Simulation summary

MoI4 + HI → MoHI5 (gas phase, oxidative addition) was studied in PBE0-D3(BJ)//ωB97X-D3(BJ) (remark: the same calculation in ωB97M-V missed its lab check on transition metals' reaction enthalpies), where its enthalpy of reaction at 298 K equals 80.9 kJ/mol.

Within PBE0-D3(BJ)//ωB97X-D3(BJ), the formation of SiHCl2SiHCl2 from SiHCl3 and SiHCl via gas-phase insertion is found to have an enthalpy of reaction at 298 K of -199.6 kJ/mol.